Simulation summary

Compound  Case  Functional  Remark  Isotropic ¹¹⁹Sn hyperfine coupling a [MHz]  Axial ¹¹⁹Sn hyperfine coupling b (A∥ = a + 2b) [MHz]
rutile SnO2  substitutional cadmium impurity at the tin site, charge -1, spin 1/2, about C2h symmetry, nucleus: Sn with 6 O at 2.01 to 2.08 Å, 3.63 Å from the atom with the most spin, mean of 4 alike  DD-PBE0 on HSE06 geometries  the isotropic part lacks core polarization  70.4  -1.56